Q: What does RPBE+D3(BJ) give for a 2D sheet of zinc chloride (ZnCl2) (R-3m, no. 166) (4-layer stack)?
A: The ionization energy is 7.8 eV.